crystal & system & theory & remark & result \\
\hline
wurtzite-structure AlN containing 8.33 at.% strontium and 8.33 at.% hafnium relative to total cations & stress-free, one quasi-random Al40Sr4Hf4N48 cell, single domain & LDA & the same calculation in r2SCAN+rVV10 missed its lab check & d$_{33}$ 8.9 pm/V; d$_{31}$ -3.8 pm/V; d$_{15}$ -4.6 pm/V; effective piezoelectric coefficient d33,f of a clamped film along c 5.82 pm/V \\
wurtzite-structure AlN containing 25 at.% magnesium and 8.33 at.% tungsten relative to total cations & stress-free, one quasi-random Al32Mg12W4N48 cell, single domain & LDA & the same calculation in r2SCAN+rVV10 missed its lab check; the gap is narrow, which makes responses unsure & d$_{33}$ 13.6 pm/V; d$_{31}$ -5.0 pm/V; d$_{15}$ -3.7 pm/V; effective piezoelectric coefficient d33,f of a clamped film along c 8.93 pm/V \\
wurtzite-structure GaN containing 12.5 at.% magnesium and 12.5 at.% germanium relative to total cations & stress-free, one quasi-random Ga36Mg6Ge6N48 cell, single domain & LDA & the same calculation in r2SCAN+rVV10 missed its lab check & d$_{33}$ 3.4 pm/V; d$_{31}$ -1.7 pm/V; d$_{15}$ -3.7 pm/V; effective piezoelectric coefficient d33,f of a clamped film along c 2.49 pm/V \\
Pca2₁ ZrO$_2$ with 3.12% Pb on cation sites, compensated by vacancies on 1.56% of O sites & stress-free, one quasi-random Zr31PbO63 cell, single domain, axis 1 the long one and 3 along the polarization as counted from fluorite & PBEsol & not checked against measurements & d$_{33}$ -2.2 pm/V; d$_{31}$ -2.4 pm/V; d$_{32}$ -3.9 pm/V; d$_{15}$ -3.2 pm/V; d$_{24}$ 9.6 pm/V; effective piezoelectric coefficient d33,f of a clamped film along c -4.25 pm/V \\
indium-doped wurtzite Al$_{0.75}$Sc$_{0.25}$N (2.08% of cation sites) & stress-free, one quasi-random Al35Sc12InN48 cell, single domain & r2SCAN+rVV10 & this method missed its lab check & d$_{33}$ 13.9 pm/V; d$_{31}$ -5.3 pm/V; d$_{15}$ -2.8 pm/V; effective piezoelectric coefficient d33,f of a clamped film along c 8.57 pm/V \\
wurtzite-structure AlN containing 8.33 at.% boron and 8.33 at.% lanthanum relative to total cations & stress-free, one quasi-random Al40B4La4N48 cell, single domain & HSE06 & the same calculation in r2SCAN+rVV10 missed its lab check & d$_{33}$ 7.7 pm/V; d$_{31}$ -3.3 pm/V; d$_{15}$ -4.6 pm/V; effective piezoelectric coefficient d33,f of a clamped film along c 5.23 pm/V \\
polar orthorhombic (Pca21) HfO2 with Pr on 6.25% of the cation sites and compensating vacancies on 1.56% of the O sites & stress-free, one quasi-random Hf30Pr2O63 cell, single domain, axis 1 the long one and 3 along the polarization as counted from fluorite & HSE06 & not checked against measurements & d$_{33}$ -2.0 pm/V; d$_{31}$ -4.3 pm/V; d$_{32}$ -1.7 pm/V; d$_{15}$ -4.9 pm/V; d$_{24}$ 5.3 pm/V; effective piezoelectric coefficient d33,f of a clamped film along c -3.64 pm/V \\
wurtzite-type AlN substituted with zinc on 6.25% of the cation sites and compensating nitrogen vacancies on 2.08% of the nitrogen sites & stress-free, one quasi-random Al45Zn3N47 cell, single domain & HSE06 & the same calculation in r2SCAN+rVV10 missed its lab check & d$_{33}$ 5.9 pm/V; d$_{31}$ -2.3 pm/V; d$_{15}$ -2.9 pm/V; effective piezoelectric coefficient d33,f of a clamped film along c 4.47 pm/V \\
Pca2₁ ZrO$_2$ with Sc on 3.12% and Ta on 3.12% of the cation sites & stress-free, one quasi-random Zr30ScTaO64 cell, single domain, axis 1 the long one and 3 along the polarization as counted from fluorite & r2SCAN+rVV10 & not checked against measurements & d$_{33}$ -2.6 pm/V; d$_{31}$ -2.8 pm/V; d$_{32}$ -3.0 pm/V; d$_{15}$ -3.0 pm/V; d$_{24}$ 8.3 pm/V; effective piezoelectric coefficient d33,f of a clamped film along c -4.41 pm/V \\
layer-ordered wurtzite AlN with Sc on 41.7% of cation sites, all in every second (0001) cation layer & stress-free, Al28Sc20N48 cell, single domain & r2SCAN+rVV10 & - & d$_{33}$ 17.4 pm/V; d$_{31}$ -6.8 pm/V; d$_{15}$ -3.7 pm/V; effective piezoelectric coefficient d33,f of a clamped film along c 9.04 pm/V \\
polar orthorhombic (Pca21) ZrO2 with Lu on 6.25% of the cation sites and compensating vacancies on 1.56% of the O sites & stress-free, one quasi-random Zr30Lu2O63 cell, single domain, axis 1 the long one and 3 along the polarization as counted from fluorite & r2SCAN & not checked against measurements & d$_{33}$ -1.5 pm/V; d$_{31}$ -2.7 pm/V; d$_{32}$ -3.0 pm/V; d$_{15}$ -3.1 pm/V; d$_{24}$ 8.9 pm/V; effective piezoelectric coefficient d33,f of a clamped film along c -3.29 pm/V \\
wurtzite-structure Al$_{0.75}$Sc$_{0.25}$N containing 8.33 at.% magnesium and 8.33 at.% zirconium relative to total cations & stress-free, one quasi-random Al28Sc12Zr4Mg4N48 cell, single domain & r2SCAN+rVV10 & this method missed its lab check & d$_{33}$ 29.6 pm/V; d$_{31}$ -10.6 pm/V; d$_{15}$ -2.6 pm/V; effective piezoelectric coefficient d33,f of a clamped film along c 14.59 pm/V \\
wurtzite-structure Al$_{0.67}$Sc$_{0.33}$N containing 8.33 at.% magnesium and 8.33 at.% titanium relative to total cations & stress-free, one quasi-random Al24Sc16Ti4Mg4N48 cell, single domain & HSE06 & the same calculation in r2SCAN+rVV10 missed its lab check; uncertain, as one strain is very soft; functionals disagree widely & d$_{33}$ 55.1 pm/V \\
Pca2₁ ZrO$_2$ with 12.5% Lu on cation sites, compensated by vacancies on 3.12% of O sites & stress-free, one quasi-random Zr28Lu4O62 cell, single domain, axis 1 the long one and 3 along the polarization as counted from fluorite & HSE06 & not checked against measurements; the polar phase is strongly distorted; uncertain, as one strain is very soft; functionals disagree widely & d$_{33}$ 0.5 pm/V \\
wurtzite GaN with Mg on 12.5% of the cation sites and Zr on 12.5% of the cation sites & stress-free, one quasi-random Ga36Mg6Zr6N48 cell, single domain & r2SCAN+rVV10 & this method missed its lab check & d$_{33}$ 9.6 pm/V; d$_{31}$ -3.7 pm/V; d$_{15}$ -3.5 pm/V; effective piezoelectric coefficient d33,f of a clamped film along c 6.42 pm/V \\
wurtzite-structure AlN containing 16.7 at.% beryllium and 16.7 at.% zirconium relative to total cations & stress-free, one quasi-random Al32Be8Zr8N48 cell, single domain & HSE06 & the same calculation in r2SCAN+rVV10 missed its lab check & d$_{33}$ 14.2 pm/V; d$_{31}$ -5.3 pm/V; d$_{15}$ -1.1 pm/V; effective piezoelectric coefficient d33,f of a clamped film along c 9.17 pm/V \\
polar orthorhombic (Pca21) ZrO2 with Zn on 6.25% of the cation sites and compensating vacancies on 3.12% of the O sites & stress-free, one quasi-random Zr30Zn2O62 cell, single domain, axis 1 the long one and 3 along the polarization as counted from fluorite & r2SCAN & not checked against measurements & d$_{33}$ -0.7 pm/V; d$_{31}$ -2.8 pm/V; d$_{32}$ -3.2 pm/V; d$_{15}$ -1.2 pm/V; d$_{24}$ 12.3 pm/V; effective piezoelectric coefficient d33,f of a clamped film along c -2.47 pm/V \\
polar orthorhombic (Pca21) Hf0.5Zr0.5O2 with Gd on 6.25% of the cation sites, Sc on 6.25% of the cation sites and compensating vacancies on 3.12% of the O sites & stress-free, one quasi-random Hf14Zr14Gd2Sc2O62 cell, single domain, axis 1 the long one and 3 along the polarization as counted from fluorite & r2SCAN+rVV10 & not checked against measurements; the polar phase is strongly distorted; functionals disagree widely & d$_{33}$ 0.2 pm/V; effective piezoelectric coefficient d33,f of a clamped film along c 0.39 pm/V \\
polar orthorhombic ZrO$_2$ whose cation sites are 6.25% Y and 3.12% Ce, with 1.56% of the O sites vacant to compensate & stress-free, one quasi-random Zr29Y2CeO63 cell, single domain, axis 1 the long one and 3 along the polarization as counted from fluorite & LDA & not checked against measurements & d$_{33}$ -3.4 pm/V; d$_{31}$ 1.5 pm/V; d$_{32}$ -3.6 pm/V; d$_{15}$ -0.1 pm/V; d$_{24}$ 10.7 pm/V; effective piezoelectric coefficient d33,f of a clamped film along c -4.15 pm/V \\
polar orthorhombic (Pca21) Hf0.5Zr0.5O2 with Gd on 6.25% of the cation sites and compensating vacancies on 1.56% of the O sites & stress-free, one quasi-random Hf15Zr15Gd2O63 cell, single domain, axis 1 the long one and 3 along the polarization as counted from fluorite & PBEsol & not checked against measurements & d$_{33}$ -2.5 pm/V; d$_{31}$ -1.7 pm/V; d$_{32}$ -2.7 pm/V; d$_{15}$ -2.6 pm/V; d$_{24}$ 8.6 pm/V; effective piezoelectric coefficient d33,f of a clamped film along c -3.93 pm/V \\
wurtzite-structure AlN containing 12.5 at.% boron and 12.5 at.% lanthanum relative to total cations & stress-free, one quasi-random Al36B6La6N48 cell, single domain & r2SCAN & the same calculation in r2SCAN+rVV10 missed its lab check; uncertain, as one strain is very soft & d$_{33}$ 8.0 pm/V; d$_{31}$ -3.1 pm/V; d$_{15}$ -8.3 pm/V \\
Pca2₁ Hf$_{0.5}$Zr$_{0.5}$O$_2$ with 18.8% Eu on cation sites, compensated by vacancies on 4.69% of O sites & stress-free, one quasi-random Hf13Zr13Eu6O61 cell, single domain, axis 1 the long one and 3 along the polarization as counted from fluorite & r2SCAN & not checked against measurements; the polar phase is strongly distorted; a more distorted form of the stress-free polar phase is lower & d$_{33}$ -1.2 pm/V; d$_{31}$ 1.3 pm/V; d$_{32}$ -1.5 pm/V; d$_{15}$ 0.5 pm/V; d$_{24}$ 10.5 pm/V; effective piezoelectric coefficient d33,f of a clamped film along c -1.41 pm/V \\
polar orthorhombic (Pca21) ZrO2 with Al on 3.12% of the cation sites, Sc on 3.12% of the cation sites and compensating vacancies on 1.56% of the O sites & stress-free, one quasi-random Zr30AlScO63 cell, single domain, axis 1 the long one and 3 along the polarization as counted from fluorite & r2SCAN & not checked against measurements & d$_{33}$ -1.5 pm/V; d$_{31}$ -4.4 pm/V; d$_{32}$ -2.9 pm/V; d$_{15}$ -4.9 pm/V; d$_{24}$ 12.4 pm/V; effective piezoelectric coefficient d33,f of a clamped film along c -3.60 pm/V \\
wurtzite Al0.83Sc0.17N with Y on 12.5% of the cation sites & stress-free, one quasi-random Al34Sc8Y6N48 cell, single domain & HSE06 & the same calculation in r2SCAN+rVV10 missed its lab check & d$_{33}$ 17.6 pm/V; d$_{31}$ -6.7 pm/V; d$_{15}$ -3.0 pm/V; effective piezoelectric coefficient d33,f of a clamped film along c 10.07 pm/V \\
wurtzite AlN with Ca on 4.17% of the cation sites and V on 2.08% of the cation sites & stress-free, one quasi-random Al45Ca2VN48 cell, single domain & r2SCAN+rVV10 & this method missed its lab check & d$_{33}$ 6.1 pm/V; d$_{31}$ -2.5 pm/V; d$_{15}$ -2.8 pm/V; effective piezoelectric coefficient d33,f of a clamped film along c 4.48 pm/V \\
polar orthorhombic ZrO$_2$ whose cation sites are 12.5% Al and 6.25% Ti, with 3.12% of the O sites vacant to compensate & stress-free, one quasi-random Zr26Al4Ti2O62 cell, single domain, axis 1 the long one and 3 along the polarization as counted from fluorite & r2SCAN & not checked against measurements; uncertain, as one strain is very soft & d$_{33}$ -4.7 pm/V; d$_{31}$ -5.9 pm/V; d$_{32}$ -0.8 pm/V; d$_{15}$ -8.8 pm/V; d$_{24}$ 5.1 pm/V \\
ZrO$_2$:Ge (polar orthorhombic, Pca2_1) with Ge on 3.12% of cation sites and 3.12% of O sites vacant, the vacancies uncompensated & stress-free, one quasi-random Zr31GeO62 cell, single domain, axis 1 the long one and 3 along the polarization as counted from fluorite & HSE06 & not checked against measurements & d$_{33}$ -1.5 pm/V; d$_{31}$ -4.2 pm/V; d$_{32}$ -3.3 pm/V; d$_{15}$ -3.9 pm/V; d$_{24}$ 7.6 pm/V; effective piezoelectric coefficient d33,f of a clamped film along c -3.69 pm/V \\
Pca2₁ HfO$_2$ with Zr on 50% of cation sites, the dopants filling neighbouring cation planes one after another along b & stress-free, Hf16Zr16O64 cell, single domain, axis 1 the long one and 3 along the polarization as counted from fluorite & LDA & not checked against measurements & d$_{33}$ -3.0 pm/V; d$_{31}$ -1.1 pm/V; d$_{32}$ -2.3 pm/V; d$_{15}$ -1.7 pm/V; d$_{24}$ 8.1 pm/V; effective piezoelectric coefficient d33,f of a clamped film along c -4.18 pm/V \\
Pca2₁ ZrO$_2$ with 6.25% Co on cation sites, compensated by vacancies on 3.12% of O sites & stress-free, one quasi-random Zr30Co2O62 cell, single domain, axis 1 the long one and 3 along the polarization as counted from fluorite & r2SCAN+rVV10 & not checked against measurements & d$_{33}$ -1.7 pm/V; d$_{31}$ -2.1 pm/V; d$_{32}$ -3.8 pm/V; d$_{15}$ -2.9 pm/V; d$_{24}$ 8.5 pm/V; effective piezoelectric coefficient d33,f of a clamped film along c -3.59 pm/V \\
wurtzite-structure AlN containing 16.7 at.% gallium and 16.7 at.% yttrium relative to total cations & stress-free, one quasi-random Al32Ga8Y8N48 cell, single domain & r2SCAN & the same calculation in r2SCAN+rVV10 missed its lab check & d$_{33}$ 8.2 pm/V; d$_{31}$ -3.5 pm/V; d$_{15}$ -4.1 pm/V; effective piezoelectric coefficient d33,f of a clamped film along c 5.52 pm/V \\
Pca2₁ Hf$_{0.5}$Zr$_{0.5}$O$_2$ with 18.8% Sm on cation sites, compensated by vacancies on 4.69% of O sites & stress-free, one quasi-random Hf13Zr13Sm6O61 cell, single domain, axis 1 the long one and 3 along the polarization as counted from fluorite & PBEsol & not checked against measurements; the polar phase is strongly distorted; a more distorted form of the stress-free polar phase is lower & d$_{33}$ -2.1 pm/V; d$_{31}$ 3.5 pm/V; d$_{32}$ -1.7 pm/V; d$_{15}$ 1.5 pm/V; d$_{24}$ 12.3 pm/V; effective piezoelectric coefficient d33,f of a clamped film along c -1.60 pm/V \\
wurtzite AlN with In on 4.17% of the cation sites and Y on 4.17% of the cation sites & stress-free, one quasi-random Al44In2Y2N48 cell, single domain & r2SCAN+rVV10 & this method missed its lab check & d$_{33}$ 6.1 pm/V; d$_{31}$ -2.5 pm/V; d$_{15}$ -3.1 pm/V; effective piezoelectric coefficient d33,f of a clamped film along c 4.46 pm/V \\